When the 96 O atoms in low-density a-InGaZnO$_4$ (ρ = 5.53 g/cm³) (sample 7, generated by quenching, no defect introduced) is calculated with r2SCAN (remark: not checked against measurements; a learned potential made the glass), the standard deviation over atoms of the initial-state O 1s shift is 0.35 eV, the lowest initial-state O 1s binding-energy shift (relative to their mean) is -0.74 eV and the highest initial-state O 1s binding-energy shift (relative to their mean) is 0.65 eV.